formula & space group & method & shear modulus [GPa] & Young's modulus [GPa] \\
\hline
trigonal ScAlSiTe & P3̄m1, No. 164 & r2SCAN+rVV10 & 22 & 56 \\